Calculated properties

magnesium cadmium oxide (MgCd₂O₃) (P-3m1); HSE06; magnetic moment per atom 0.0 μB/atom
ordered Cd₀.₅Zn₀.₅Se₀.₅S₀.₅ (R3m); r2SCAN+rVV10; r2SCAN-BTE phonon thermal conductivity at room temperature, maximised over all directions 5.34 W/mK
Sr3Al2Ge4 (C2/m); r2SCAN; bulk modulus K 51 GPa
Pd5CdSb (P4/mmm); the Boltzmann equation for a metal (on r2SCAN's electron-phonon coupling, with PBEsol's spin-orbit correction); electron mean free path λ (300 K) 21.7 nm; phonon contribution to the electrical resistivity at room temperature at the r2SCAN level, with any spin-orbit coupling (SOC) correction included 7.58 μΩ cm; 300 K resistivity of 8-nm-wide square nanowires from r2SCAN, corrected for spin-orbit interaction where applicable 19.9 μΩ cm; Drude momentum relaxation time of electrons at room temperature in r2SCAN, with any spin-orbit coupling correction included 25.3 fs; resistivity anisotropy ρ_max/ρ_min (r2SCAN, with any spin-orbit correction) 1.22; lowest principal value of ρ_e-ph at room temperature from r2SCAN with any correction for spin-orbit interaction 6.67 μΩ cm
lead bismuth oxyiodide (PbBiO₂I) (I4mm); r2SCAN+rVV10; magnetic moment per atom 0.0 μB/atom
Cu₂ZnSiTeSe₃ (P1); HSE06; calculated E_g 1.8 eV
lithium vanadium fluoride (Li₂VF₄) (Imma); r2SCAN; calculated E_g 3.0 eV
pseudowollastonite (calcium metasilicate) (C2/c); r2SCAN+rVV10; total (electronic + ionic) dielectric constant 9 [lab value: CaSiO3 (wollastonite, P-1): static permittivity 6.17 (293 K)]
AlAsO3 (R-3); HSE06; calculated minimum vertical gap between the valence and conduction bands 5.86 eV
BaAgIn₆ intermetallic (P4/mmm), (102) facet; r2SCAN; γ_surf 0.6 J m⁻²
pyrite-type CdSe₂, temperature: 600, carriers: electrons, doping: 19; r2SCAN; AMSET electron mobility along the second-best axis at 600 K 11 cm²/(V s); POP share of the total electron scattering rate at 600 K (pure crystal) 94 %; 1/τ_POP (electrons, pure crystal, 600 K) 200.5 per ps; AMSET carrier mobility at an n-type doping level of 10¹⁹ cm⁻³ and T = 600 K 10 cm²/(V s); electrical conductivity σ calculated with AMSET for 10¹⁹ cm⁻³ electron doping at 600 K 16 S/cm; AMSET power factor at 600 K and optimal electron doping along the most favourable axis 15.6 μW/(cm K²)
CrB-type niobium monoboride, spin-orbit: if heavy; phonons alone in r2SCAN, at 300 K; phonon contribution to the electrical resistivity at room temperature at the r2SCAN level, with any spin-orbit coupling (SOC) correction included 9.65 μΩ cm; r2SCAN electron mean free path at room temperature, including any spin-orbit correction 16.2 nm